Task: estimate the HISS result for Hf2ZrVN4 (space group Pmm2, no. 25) (cell parameters taken from Hf2ZrTaN4).
Answer: DOS near EF (about ±0.2 eV) 0.330 states/eV per atom

Q: What does AM05 give for Mg2Zn3Al (space group R-3m, no. 166) (-0.8% (0001) biaxial strain)?
A: The DOS near EF (about ±0.2 eV) is 0.323 states/eV per atom.

Q: What does OFR2 give for Sr2NbO4 (space group I4/mmm, no. 139) (+1% uniaxial deformation along [110])?
A: The DOS near EF (about ±0.2 eV) is 0.415 states/eV per atom, the E_strained − E_unstrained is 0.574 meV per atom and the uniaxial stress (tension positive) is 1.328 GPa.

Task: estimate the DFT (PBEsol) result for HfMo2O (space group Cmmm, no. 65).
Answer: DOS near EF (about ±0.2 eV) 0.661 states/eV per atom, ⟨vF⟩ 4.070 10⁵ m/s, Drude plasma energy ħω_p averaged over directions 5.177 eV and (ρλ)_avg over directions 9.366 10⁻¹⁶ Ω m²

Q: What does DFT-LDA give for HfZrCN (space group Pmn21, no. 31) (cell parameters taken from HfMoCN)?
A: The DOS near EF (about ±0.2 eV) is 0.251 states/eV per atom.

Q: What does HSE06 hybrid DFT give for CuZn3Te4 (space group P-43m, no. 215) (-2% (110) biaxial strain) (remark: doubtful: the k-mesh, or the interpolation on it, may be too coarse)?
A: The DOS near EF (about ±0.2 eV) is 0.384 states/eV per atom.

Task: estimate the rev-vdW-DF2 result for La4Sc4SeS (space group C2/m) (on the lattice of La4Al4SeS).
Answer: DOS near EF (about ±0.2 eV) 1.446 states/eV per atom

Task: estimate the mTASK result for Y4Te3 (space group R-3m, no. 166).
Answer: DOS near EF (about ±0.2 eV) 0.444 states/eV per atom

Task: estimate the r2SCAN+rVV10 result for PdNi2InSb (space group P3m1, no. 156).
Answer: DOS near EF (about ±0.2 eV) 0.508 states/eV per atom

Task: estimate the r2SCAN meta-GGA result for VCr3B2 (space group Fmm2) (+1.6% uniaxial strain along [001]).
Answer: DOS near EF (about ±0.2 eV) 0.743 states/eV per atom, E_strained − E_unstrained 3.151 meV per atom and uniaxial stress (tension positive) 6.749 GPa

Q: What does r2SCAN+SOC give for MoZn2 (space group R-3m, no. 166)?
A: The DOS near EF (about ±0.2 eV) is 0.499 states/eV per atom and the ⟨vF⟩ is 5.028 10⁵ m/s.

Q: What does MVS give for PbSi7 (space group Cmm2, no. 35)?
A: The DOS near EF (about ±0.2 eV) is 0.029 states/eV per atom.

Task: estimate the BLYP result for TiTaInC (space group P-6m2, no. 187).
Answer: DOS near EF (about ±0.2 eV) 0.401 states/eV per atom

Task: estimate the DFT-LDA result for VAu3 (space group P4/mmm) (on the lattice of NbAu3).
Answer: DOS near EF (about ±0.2 eV) 0.889 states/eV per atom and ⟨vF⟩ 3.852 10⁵ m/s

Task: estimate the r2SCAN+SOC result for AgIn2 (space group P4/nmm, no. 129).
Answer: DOS near EF (about ±0.2 eV) 0.336 states/eV per atom

Task: estimate the BEEF-vdW result for CuNiSn4 (space group R-3m, no. 166).
Answer: DOS near EF (about ±0.2 eV) 0.410 states/eV per atom

Task: estimate the sX-LDA result for Ag3BiSe4 (space group P-43m).
Answer: DOS near EF (about ±0.2 eV) 0.326 states/eV per atom

Q: What does HSE06 hybrid DFT give for orthorhombic PtSi (space group Pnma, no. 62) (+1.5% (100) biaxial strain)?
A: The DOS near EF (about ±0.2 eV) is 0.177 states/eV per atom, the E_strained − E_unstrained is 6.705 meV per atom and the mean in-plane stress σ∥ (positive = tensile) is 4.782 GPa.

Task: estimate the HSE06 hybrid DFT result for Au4AgIn (space group C2/m) (-1.6% uniaxial strain along [001]).
Answer: DOS near EF (about ±0.2 eV) 0.267 states/eV per atom, E_strained − E_unstrained 1.509 meV per atom and uniaxial stress (tension positive) -1.245 GPa

Task: estimate the r2SCAN meta-GGA result for YZrBi (space group P4/nmm, no. 129).
Answer: DOS near EF (about ±0.2 eV) 0.803 states/eV per atom

Task: estimate the DFT-LDA result for AlB3N3As (space group R3m, no. 160).
Answer: DOS near EF (about ±0.2 eV) 0.106 states/eV per atom

Task: estimate the rSCAN result for MgCd2Sn (space group P4/mmm).
Answer: DOS near EF (about ±0.2 eV) 0.356 states/eV per atom

Q: What does r2SCAN+D3(BJ)-ATM+SOC give for Au6MgAl (space group Fm-3m, no. 225)?
A: The DOS near EF (about ±0.2 eV) is 0.292 states/eV per atom.

Q: What does r2SCAN meta-GGA give for TiMo2RuN2 (space group Imm2, no. 44)?
A: The DOS near EF (about ±0.2 eV) is 0.463 states/eV per atom, the Drude plasma energy ħω_p averaged over directions is 2.861 eV and the (ρλ)_avg over directions is 18.52 10⁻¹⁶ Ω m².

Q: What does HSE06 hybrid DFT give for CaZnCuGe2 (space group I-4m2, no. 119)?
A: The DOS near EF (about ±0.2 eV) is 0.155 states/eV per atom.

Task: estimate the optB88-vdW result for CaPtGeSi2 (space group I4mm, no. 107).
Answer: DOS near EF (about ±0.2 eV) 0.293 states/eV per atom

Q: What does HSE06 hybrid DFT give for CoV (space group Pm-3m, no. 221)?
A: The DOS near EF (about ±0.2 eV) is 0.228 states/eV per atom, the spin polarization near EF is 70.19 % and the maximum local spin moment is 1.852 Bohr magnetons.

Task: estimate the DFT (PBEsol) result for Hf3ZrC2S2 (space group P3m1).
Answer: DOS near EF (about ±0.2 eV) 0.186 states/eV per atom, Voigt–Reuss–Hill shear modulus 132.6 GPa, E_Hill 322.1 GPa, elastic modulus C11 336.3 GPa, elastic modulus C12 98.27 GPa and elastic modulus C13 118.7 GPa

Task: estimate the DFT (PBEsol) result for ScTiP2 (space group R-3m, no. 166) (P = 20 GPa).
Answer: DOS near EF (about ±0.2 eV) 0.428 states/eV per atom and ⟨vF⟩ 5.056 10⁵ m/s

Q: What does rMGGAC give for Co2ZnSn (space group Fm-3m, no. 225) ((110)-plane biaxial strain: +2.4%, cell clamped out of plane) (remark: doubtful: the run may have ended in a false, metastable or unconverged electronic or spin state)?
A: The DOS near EF (about ±0.2 eV) is 0.557 states/eV per atom, the ⟨vF⟩ is 5.466 10⁵ m/s, the spin polarization near EF is -23.51 % and the maximum local spin moment is 0.908 Bohr magnetons.

Task: estimate the HSE12 result for IrSn2 (space group I4/mcm).
Answer: DOS near EF (about ±0.2 eV) 0.211 states/eV per atom and total energy with respect to the Fm-3m structure 76.19 meV per atom

Task: estimate the HSE06 hybrid DFT result for WMo2 (space group Fd-3m, no. 227).
Answer: DOS near EF (about ±0.2 eV) 0.866 states/eV per atom